Calculations on CoSrKO<sub>3</sub> [No. 64] with PBE+U yield an E<sub>form</sub> of -2.08 eV atom⁻¹. With PET-OMAD-S (machine-learned potential), we obtain for PbSnGe<sub>2</sub> [No. 115] an E<sub>form</sub> of 0.16 eV atom⁻¹. Calculations on V<sub>3</sub>CN<sub>2</sub> [No. 155] with MACE-MPA-0 (machine-learned potential) yield an E<sub>form</sub> of -0.74 eV atom⁻¹. With r2SCAN+rVV10, we obtain for NiCd<sub>3</sub>O<sub>4</sub> [No. 107] (remark: doubtful: it includes the strain energy of another functional's geometry) an E<sub>form</sub> of -1.02 eV atom⁻¹. Calculations on LaCuTa2O7 [I-4m2] with SevenNet-l3i5 (machine-learned potential) yield an E<sub>form</sub> of -2.65 eV atom⁻¹. Calculations on Sn<sub>3</sub>MoS<sub>8</sub> [No. 166] with PET-MAD-S 1.6 (machine-learned potential) yield an E<sub>form</sub> of -0.53 eV atom⁻¹. With PBE, we obtain for AlGa<sub>5</sub>PSb<sub>5</sub> [No. 8] an E<sub>form</sub> of -0.16 eV atom⁻¹. With TPSS, we obtain for a sheet of titanium disulfide an E<sub>form</sub> of -1.35 eV atom⁻¹. Calculations on Cr<sub>2</sub>Cs<sub>4</sub>S<sub>5</sub> [No. 8] with r2SCAN (remark: doubtful: it includes the strain energy of another functional's geometry) yield an E<sub>form</sub> of -1.09 eV atom⁻¹. Calculations on Pt<sub>3</sub>TiSe<sub>4</sub>Te<sub>4</sub> [No. 156] with PBE+D3(BJ) yield an E<sub>form</sub> of -0.45 eV atom⁻¹. With MACE-MPA-0 (machine-learned potential), we obtain for GaInBN<sub>3</sub> [No. 8] an E<sub>form</sub> of -0.28 eV atom⁻¹. With PET-OMat-S (machine-learned potential), we obtain for W<sub>3</sub>GeSi<sub>5</sub> [No. 8] an E<sub>form</sub> of -0.25 eV atom⁻¹. With optB86b-vdW, we obtain for GaIrLi<sub>2</sub> [No. 216] an E<sub>form</sub> of -0.41 eV atom⁻¹. With PBE, we obtain for Ni<sub>7</sub>Si<sub>4</sub> [No. 187] an E<sub>form</sub> of -0.47 eV atom⁻¹. With PBEsol, we obtain for niobium digermanide [No. 139] (relaxed from the MoSi<sub>2</sub> structure type) (remark: doubtful: it includes the strain energy of another functional's geometry) an E<sub>form</sub> of -0.36 eV atom⁻¹. In the lab, NbGe2 (hexagonal, P6222) shows a formation enthalpy of -87.1 kJ/mol (298 K, derived from disproportionation temperature and thermodynamic data). With PBE, we obtain for NbTaN<sub>2</sub> [No. 164] an E<sub>form</sub> of -0.95 eV atom⁻¹. Calculations on B<sub>2</sub>NSb [No. 160] with LDA (remark: doubtful: it includes the strain energy of another functional's geometry) yield an E<sub>form</sub> of 0.63 eV atom⁻¹. Calculations on anatase-type zirconia with LDA yield an E<sub>form</sub> of -3.81 eV atom⁻¹. As measured, ZrO2 (baddeleyite, P21/c) has a formation enthalpy of -262.7 kcal/mol. Calculations on PbMg2SeTe2 [Cm] with r2SCAN+rVV10 (remark: doubtful: it includes the strain energy of another functional's geometry) yield an E<sub>form</sub> of -0.85 eV atom⁻¹. With MACE-MPA-0 (machine-learned potential), we obtain for VTa<sub>2</sub>N<sub>3</sub> [No. 143] an E<sub>form</sub> of -0.97 eV atom⁻¹. Calculations on Pb<sub>3</sub>Sn<sub>2</sub>Si<sub>3</sub> [No. 160] with PBEsol yield an E<sub>form</sub> of 0.26 eV atom⁻¹. Calculations on LiHg3O2 [R-3m] with LDA yield an E<sub>form</sub> of -0.66 eV atom⁻¹. Calculations on Hf4CN2 [I4/mmm] with r2SCAN yield an E<sub>form</sub> of -1.50 eV atom⁻¹. Calculations on TaZrSiGe [No. 47] with PBE yield an E<sub>form</sub> of -0.34 eV atom⁻¹. Calculations on Al<sub>2</sub>YScO<sub>6</sub> [No. 164] with rSCAN (remark: doubtful: it includes the strain energy of another functional's geometry) yield an E<sub>form</sub> of -3.60 eV atom⁻¹. Calculations on L12 Co<sub>3</sub>Pd with r2SCAN (remark: doubtful: it includes the strain energy of another functional's geometry) yield an E<sub>form</sub> of 0.02 eV atom⁻¹. Calculations on GaB<sub>3</sub>P<sub>2</sub>Sb<sub>2</sub> [No. 160] with PBE yield an E<sub>form</sub> of 0.10 eV atom⁻¹. Calculations on MoHfN<sub>2</sub> [No. 187] with r2SCAN yield an E<sub>form</sub> of -1.02 eV atom⁻¹. With rev-vdW-DF2, we obtain for WTaSe<sub>4</sub> [No. 187] an E<sub>form</sub> of -0.67 eV atom⁻¹. With optB88-vdW, we obtain for ZnCdAsCl [No. 156] an E<sub>form</sub> of -0.53 eV atom⁻¹. With PBE, we obtain for rutile HfO2 [P42/mnm] (remark: doubtful) an E<sub>form</sub> of -3.44 eV atom⁻¹. Experimentally, HfO2 (phase not stated) has a formation enthalpy of -1113.7 kJ/mol. With PBE, we obtain for Sr2TaO2S2 [Imm2] an E<sub>form</sub> of -2.14 eV atom⁻¹.